Cr2F2Li3O8P2 (P-1, #2)
functional: r2SCAN+U shifted to the HSE06 gap
n∞: 1.69
optical permittivity ε_opt: 2.84
optical constant n at 589 nm: 1.74
optical anisotropy Δn in the long-wavelength limit: 0.042
birefringence at 589 nm: 0.103
direct absorption edge (α = 1 μm⁻¹): 2.72 eV

O7P2Sn (P-1, #2)
functional: r2SCAN shifted to the HSE06 gap
n∞: 1.59
optical permittivity ε_opt: 2.52
optical constant n at 589 nm: 1.60
optical anisotropy Δn in the long-wavelength limit: 0.013
birefringence at 589 nm: 0.014
V-number: 72

Cs4I5Tl (I4, #79)
functional: r2SCAN shifted to the HSE06 gap+SOC
n∞: 1.81
optical permittivity ε_opt: 3.29
optical constant n at 589 nm: 1.88
optical anisotropy Δn in the long-wavelength limit: 0.004
birefringence at 589 nm: 0.000
V-number: 17

C9H12N6O5 (P-1, #2)
functional: r2SCAN+rVV10 shifted to the HSE06 gap
n∞: 1.75
optical permittivity ε_opt: 3.08
optical constant n at 589 nm: 1.80
optical anisotropy Δn in the long-wavelength limit: 0.424
birefringence at 589 nm: 0.505
V-number: 19

Ba2O6ReSr (R-3, #148)
functional: r2SCAN shifted to the HSE06 gap
n∞: 2.77
optical permittivity ε_opt: 7.69
optical anisotropy Δn in the long-wavelength limit: 0.303
birefringence at 589 nm: 0.329
direct absorption edge (α = 1 μm⁻¹): 1.41 eV
calculated excess of the optical onset over the energy gap: 0.11 eV

C2H12F5N6Sb (C2/m, #12)
functional: r2SCAN+rVV10 shifted to the HSE06 gap
n∞: 1.55
optical permittivity ε_opt: 2.39
optical constant n at 589 nm: 1.56
optical anisotropy Δn in the long-wavelength limit: 0.100
birefringence at 589 nm: 0.106
V-number: 44

ordered Cd0.5Zn0.5Te0.75Se0.25 (C2, #5)
functional: r2SCAN+rVV10 shifted to the HSE06 gap
n∞: 2.67
optical permittivity ε_opt: 7.13
optical constant n at 589 nm: 2.99
optical anisotropy Δn in the long-wavelength limit: 0.027
birefringence at 589 nm: 0.025
direct absorption edge (α = 1 μm⁻¹): 1.85 eV

P2Se2O9 (Cc)
functional: r2SCAN shifted to the HSE06 gap
n∞: 1.98
optical permittivity ε_opt: 3.91
optical constant n at 589 nm: 2.03
optical anisotropy Δn in the long-wavelength limit: 0.125
birefringence at 589 nm: 0.140
V-number: 29

H3S2 (P1, #1)
functional: r2SCAN+rVV10 shifted to the HSE06 gap
n∞: 1.84
optical permittivity ε_opt: 3.37
optical constant n at 589 nm: 1.88
optical anisotropy Δn in the long-wavelength limit: 0.225
birefringence at 589 nm: 0.259
V-number: 28

BeCd3O4 (Pmn2_1, #31)
functional: r2SCAN shifted to the HSE06 gap
n∞: 2.08
optical permittivity ε_opt: 4.34
optical constant n at 589 nm: 2.38
optical anisotropy Δn in the long-wavelength limit: 0.002
birefringence at 589 nm: 0.135
direct absorption edge (α = 1 μm⁻¹): 1.88 eV

At2GeLa2 (P-3m1, #164)
functional: r2SCAN shifted to the HSE06 gap+SOC
n∞: 3.47
optical permittivity ε_opt: 12.0
optical constant n at 589 nm: 2.44
optical anisotropy Δn in the long-wavelength limit: 0.696
birefringence at 589 nm: 0.786
direct absorption edge (α = 1 μm⁻¹): 0.67 eV

As2Ba2Cd2O (P6_3/mmc, #194)
functional: r2SCAN+rVV10 shifted to the HSE06 gap
n∞: 3.04
optical permittivity ε_opt: 9.21
optical constant n at 589 nm: 3.45
optical anisotropy Δn in the long-wavelength limit: 0.544
birefringence at 589 nm: 0.709
direct absorption edge (α = 1 μm⁻¹): 1.05 eV

F8Li2Mg3 (Cmce, #64)
functional: r2SCAN shifted to the HSE06 gap
n∞: 1.35
optical permittivity ε_opt: 1.83
optical constant n at 589 nm: 1.36
optical anisotropy Δn in the long-wavelength limit: 0.007
birefringence at 589 nm: 0.007
V-number: 120

Cl4I2Rb2U (I4/mmm, #139)
functional: r2SCAN+U shifted to the HSE06 gap
n∞: 1.74
optical permittivity ε_opt: 3.04
optical constant n at 589 nm: 1.78
optical anisotropy Δn in the long-wavelength limit: 0.043
birefringence at 589 nm: 0.052
V-number: 28

O12Rb2SiTe3 (R-3m, #166)
functional: r2SCAN shifted to the HSE06 gap
n∞: 1.84
optical permittivity ε_opt: 3.37
optical constant n at 589 nm: 1.87
optical anisotropy Δn in the long-wavelength limit: 0.066
birefringence at 589 nm: 0.073
V-number: 30

Ga2InSb3 (Cc, #9)
functional: r2SCAN+rVV10 shifted to the HSE06 gap
n∞: 3.75
optical permittivity ε_opt: 14.0
optical constant n at 589 nm: 5.06
optical anisotropy Δn in the long-wavelength limit: 0.007
birefringence at 589 nm: 0.149
direct absorption edge (α = 1 μm⁻¹): 0.74 eV